Computed values

Within PBEsol on HSE06 geometries, an oxygen divacancy in zircon-type HfSiO₄ (charge -1, spin 1/2, about C1 symmetry, nucleus: Hf with 6 O at 2.13 to 2.58 Å, with the most spin) (remark: this charge is never the stable one) is found to have a net spin on the atom (in its Voronoi cell) of 0.290 electrons.
gaseous P(tBu) (name: (tert-butyl)phosphorus) was studied in PBE0-D3(BJ)//ωB97X-D3(BJ) (remark: not checked against measurements), where its vertical ionization energy equals 8.70 eV, its adiabatic ionization energy (the cation is rearranged) equals 7.07 eV, its vertical electron affinity equals 0.66 eV, its adiabatic electron affinity equals 0.76 eV and its anion vertical detachment energy equals 0.77 eV.